r²SCAN run on BaCu₂(AsO₄)₂ (space group P2₁/c, monoclinic) finished: magnitude of the Cu quadrupole coupling constant = 76.4 MHz, highest NQR transition frequency for Cu = 43.3 MHz, EFG tensor eigenvalue Vzz for As = 2.34 ×10²¹ V/m², (Vxx − Vyy)/Vzz at the As site = 0.38, magnitude of the As quadrupole coupling constant = 17.6 MHz, highest NQR transition frequency for As = 9.03 MHz
r²SCAN run on SrNiCuSi (space group P6̄m2, hexagonal) finished: resistivity–mean free path product along the worst axis = 82.3 ×10⁻¹⁶ Ω m²
r²SCAN run on YAgZnGa2 (space group I-4m2) finished: average atomic basin volume of yttrium from Bader analysis = 16.9 Å^3, average atomic basin volume of silver from Bader analysis = 21.1 Å^3, average atomic basin volume of zinc from Bader analysis = 16.5 Å^3, average atomic basin volume of gallium from Bader analysis = 19.7 Å^3
r2SCAN shifted to the HSE06 gap + spin-orbit coupling run on Tl₂BiScS₄ (space group P2/m, monoclinic) finished: long-wavelength index of refraction = 3.34, high-frequency relative permittivity = 11.1, refractive index n (λ = 589 nm) = 3.98, birefringence in the long-wavelength limit = 0.130, birefringence value (Δn) at λ = 589 nm = 0.358, photon energy at which the direct absorption coefficient reaches 1 μm⁻¹ = 1.32 eV
r²SCAN run on Ag₃RhBr₂F₆ (space group C2/m, monoclinic) finished: average atomic basin volume of silver from Bader analysis = 18.5 Å^3, average atomic basin volume of rhodium from Bader analysis = 10.8 Å^3, average atomic basin volume of bromine from Bader analysis = 28.3 Å^3, average atomic basin volume of fluorine from Bader analysis = 13.9 Å^3
r2SCAN+rVV10 run on C9H18Cu2N7 (space group P-1) finished: m*_DOS (electrons) = 13 m_e, conduction band effective density of states Nc at 300 K = 1.2e+21 cm⁻³, CB1–CB2 separation within the CBM spin channel = 0.00 eV, spin splitting between the conduction band edges = 1.90 eV, hole mass = 14 m_e, effective hole mass for density of states calculations = 5.5 m_e
r2SCAN+rVV10 run on C13H10AgF3N4O3S (space group P-1) finished: electron effective mass m* = 1.30 m_e
r2SCAN+U run on FeP4O11 (space group P-1) finished: Fe 3d orbital occupancy per atom = 6.1, occupied Fe 3d band center relative to the valence band maximum = -3.21 eV, P 3p orbital occupancy per atom = 0.9, occupied P 3p band center relative to the valence band maximum = -7.70 eV, O 2p orbital occupancy per atom = 4.7, occupied O 2p band center relative to the valence band maximum = -5.53 eV
r2SCAN+rVV10 run on AlSeCl₇ (space group P1, triclinic) finished: VB1–VB2 splitting = 0.02 eV
r2SCAN+rVV10 shifted to the HSE06 gap run on iron telluride (space group Cmme, orthorhombic) finished: theoretical offset of the absorption onset above the band gap = 0.08 eV, photon energy at which the direct absorption coefficient reaches 10 μm⁻¹ = 1.87 eV, optical absorption coefficient for vertical transitions at a wavelength of 589 nm = 36 per μm, ideal solar cell efficiency η (thickness L = 0.5 μm, direct absorption) = 29.0 %
r²SCAN run on Li3AlMo2O6(AsO4)2 (space group P-1) finished: VB1–VB2 splitting = 0.01 eV
r²SCAN run on LaNiAg (space group Cmcm, orthorhombic) finished: Drude plasma energy ħΩ_p = 3.89 eV, rms band velocity at the Fermi level = 4.08 ×10⁵ m/s, ρ0 × λ = 14.5 ×10⁻¹⁶ Ω m², lowest Drude plasma frequency = 3.47 eV, largest intraband plasma frequency = 4.21 eV, resistivity scaling figure of merit ρλ for the best axis = 13.4 ×10⁻¹⁶ Ω m²